{"formula": "RbSbTe₂", "sg": "Fd-3m", "xc": "r2SCAN+rVV10", "remark": "without LO-TO splitting", "highest zone-center phonon frequency [cm-1]": 135}
{"formula": "Ba₃I₅Cl", "sg": "Amm2", "xc": "DD-r2SCANH with spin-orbit coupling", "calculated band gap [eV]": 4.7}
{"formula": "L12 FePt₃", "xc": "r²SCAN", "calculated band gap [eV]": 0.0}
{"formula": "MgInGaTe₄", "sg": "I-4", "xc": "r2SCAN+rVV10", "volume [Å³/atom]": 33}
{"formula": "Li2IBr", "sg": "P4/nmm", "xc": "r2SCAN+D4", "formation energy [eV/atom]": -1.5}
{"formula": "SnBrF₃", "sg": "P4/mmm", "xc": "HSE06", "calculated least direct gap [eV]": 2.12}
{"formula": "neodymium dititanate (Nd₂Ti₂O₇)", "sg": "I4/mmm", "xc": "r²SCAN", "density [g/cm³]": 5.62, "energy above competing phases [meV/atom]": 66, "experimental value": "Nd2Ti2O7 (P21/m): density 5850 kg/m³"}
{"formula": "RhPS", "sg": "P2₁3", "xc": "HSE06", "calculated least direct gap [eV]": 2.49}
{"formula": "Rh₂ZnIn", "sg": "Fm-3m", "xc": "phonons alone in r2SCAN, at 300 K", "mean free path of electrons at 300 K in r2SCAN [nm]": 39.5}
{"formula": "KI₂O₅F", "sg": "Cm", "xc": "r2SCAN+rVV10", "net magnetic moment [μB/atom]": 0.0}
{"formula": "Ba₃ZnMoO₇", "sg": "Cmcm", "xc": "r²SCAN", "volume [Å³/atom]": 15}
{"formula": "Sr₂HfSnO₆", "sg": "P2₁/c", "xc": "DD-r2SCANH with spin-orbit coupling", "calculated band gap [eV]": 5.8}
{"formula": "RbInBr₃", "sg": "R-3", "xc": "r2SCAN+rVV10, with polar phonons by Feynman's polaron", "mass of the electrons' large polaron [mₑ]": 0.723}
{"formula": "Mg₄Cd₂In₂Te", "sg": "P-3m1", "xc": "r²SCAN", "density [g/cm³]": 5.02, "energy above competing phases [meV/atom]": 277, "cohesive energy [eV/atom]": 1.83, "states at Fermi level [per eV per atom]": 0.38}
{"formula": "BaZn₄As₂", "sg": "Cmmm", "xc": "r2SCAN+rVV10", "net magnetic moment [μB/atom]": 0.0}
{"formula": "Ba₂HfTe₂Se₂", "sg": "Pnma", "xc": "r2SCAN+rVV10", "lowest optical vibration [cm⁻¹]": 21, "highest vibration at Γ, with the longitudinal shift [cm⁻¹]": 277}
{"formula": "Mg2RuH6", "sg": "R-3", "xc": "r2SCAN+rVV10", "formation energy [eV/atom]": -0.4}
{"formula": "CsLuCdTe3", "sg": "Cmcm", "xc": "r2SCAN+rVV10", "remark": "without LO-TO splitting", "highest zone-center phonon frequency [cm-1]": 172}
{"formula": "LiTl₂CoF₆", "sg": "P-3m1", "xc": "r2SCAN+U", "density [g/cm³]": 6.67, "energy above competing phases [meV/atom]": 63}
{"formula": "RbAuS", "sg": "Cmcm", "case": "temperature: 300, bands: hse06, carriers: holes, doping: 19", "xc": "strained cells' stresses (r2SCAN)", "longitudinal modulus, as AMSET was given it [GPa]": 28}
{"formula": "MgZn5O6", "sg": "Cm", "case": "carriers: electrons", "xc": "PBEsol, with the gap widened to HSE06's", "electronic permittivity with the gap widened to HSE06's": 3.8, "static permittivity with the gap widened to HSE06's": 8.4}
{"formula": "ErRu₃C", "sg": "Pm-3m", "xc": "r²SCAN", "shear modulus [GPa]": 142, "Young's modulus [GPa]": 355}
{"formula": "YRu₂OsB₂", "sg": "Cmmm", "xc": "r²SCAN", "density [g/cm³]": 10.58, "energy above competing phases [meV/atom]": 50, "cohesive energy [eV/atom]": 6.67, "states at Fermi level [per eV per atom]": 0.55}
{"formula": "Sc₂CF₂", "sg": "P-3m1", "xc": "r2SCAN+D4", "density [g/cm³]": 3.78, "energy above competing phases [meV/atom]": -105}